DFT results

[GGA-PBEsol] lanthanum cobalt oxide (Pnma), (1 0 0) face, 5.3-Å-thick slab: ionization energy = 4.37 eV
[HISS] Ca1 Pb2 Te3 (P3̄m1), (112̄0) face, 11.3-Å-thick slab: ionization energy = 4.95 eV
[GGA-PBEsol] zinc metagermanate (Pnma), (0 0 1) face, 5.0-Å-thick slab: ionization energy = 6.70 eV
[r²SCAN+D3(BJ)] 2H-copper(I) aluminate, (101̄0) face, 7.4-Å-thick slab: ionization energy = 4.76 eV
[HSE] Ga2 In1 Te3, atomically thin sheet: ionization energy = 5.45 eV
[r²SCAN+D3(BJ)] Pt1 S4 Se2 Sn2 (Cm), atomically thin sheet, thickness of 2 layers (remark: doubtful): ionization energy = 6.30 eV
[HSE] As2 Ni1 Rb2 (Cmcm), (1 0 0) face, 13.5-Å-thick slab: ionization energy = 2.80 eV
[PBEsol+D3(BJ)] BaPbF6 (R-3), (11-20) surface, 7.4 Å film: ionization energy = 9.13 eV